Simulation summary

DFT-r2SCAN run on missing O atom near the SiO2-on-4H-SiC interface on the polar faces (model 3), 3.2 Å into a-SiO2 from interface 1, SiO2/4H-SiC(0001) (Si face), 2 Si neighbors (remark: one site in one model; shallow levels aren't counted) finished: stable charge across the gap of 4H-SiC = 0.00 e